Computed values

Within r2SCAN shifted to the HSE06 gap, SrGa₂B₂O₇ (Cmcm) is found to have a direct absorption edge (α = 1 μm⁻¹) of 6.16 eV, a calculated onset–gap separation (E_onset − E_gap) of 0.14 eV, a direct absorption edge (α = 10 μm⁻¹) of 6.95 eV, a direct absorption coefficient at 589 nm of 0.00 per μm and a photovoltaic efficiency limit of a 0.5 μm film from direct optical transitions of 0.0 %.

Co7(HPO4)4(PO4)2 (P-1) was studied in r2SCAN+U, where its electron DOS mass mde equals 19 m0, its effective density of states in the conduction band at room temperature equals 2e+21 per cm³, its energy separation to the next conduction band of the same spin equals 0.08 eV, its hole eff. mass equals 12 m0, its mh* (DOS) equals 6.5 m0 and its Nv at room temperature equals 4.1e+20 per cm³.

Within HSE06, CsBiSnTe₃ (P2₁/m) is found to have a calculated smallest direct gap of 1.26 eV, a calculated Eg (with SOC) of 0.62 eV and a calculated min. direct gap (incl. SOC) of 0.78 eV.

Within r²SCAN, Cs₄BaF₆ (R3̄c) is found to have an electron DOS mass mde of 0.50 m0, an effective density of states in the conduction band at room temperature of 9e+18 per cm³, an energy separation to the next conduction band of 0.79 eV, a hole eff. mass of 14 m0, a mh* (DOS) of 18 m0 and a Nv at room temperature of 2e+21 per cm³.

Within r²SCAN, LaRhPdSb₂ (P4/nmm) is found to have a first-neighbor distance r(Rh–Sb) of 2.59 Å, a first-neighbor distance r(Pd–Sb) of 2.71 Å and a first-neighbor distance r(La–Pd) of 3.46 Å.

MgIrIn₄ (Pmma) was studied in r²SCAN, where its number of electrons in occupied 5d states per Ir atom equals 8.2, its centroid of the occupied Ir 5d PDOS (EF = 0) equals -2.82 eV, its number of electrons in occupied 5s states per In atom equals 1.1, its centroid of the occupied In 5s PDOS (EF = 0) equals -5.80 eV, its number of electrons in occupied 5p states per In atom equals 2.2 and its centroid of the occupied In 5p PDOS (EF = 0) equals -3.50 eV.

ZrMnSb2 (C2/m) was studied in r²SCAN, where its average volume per atom equals 23.7 Å³ per atom.

Within r²SCAN, potassium hexafluorobismuthate (KBiF₆) (P4₂/mcm) is found to have an effective mass of conduction electrons within the a–b plane of 1.4 m0 and a me* along c of 1.7 m0.

CsTl₂NpBr₈ (P2/m) was studied in r2SCAN+U, where its electronic DOS at the Fermi energy equals 0.17 per eV per atom.

Within r²SCAN, Ce₂US₆ (Immm) is found to have a mean net atomic charge of Ce from Bader analysis of 1.99 e, a mean net atomic charge of U from Bader analysis of 2.18 e and a mean net atomic charge of S from Bader analysis of -1.03 e.

Within r2SCAN+U, FePtSnO6 (P42nm) is found to have a compression modulus of 216 GPa.

Within r²SCAN, CuAu₈In₂ (C2/m) is found to have a mean Cu Bader volume of 11.5 Å^3, a mean Au Bader volume of 19.2 Å^3 and a mean In Bader volume of 15.2 Å^3.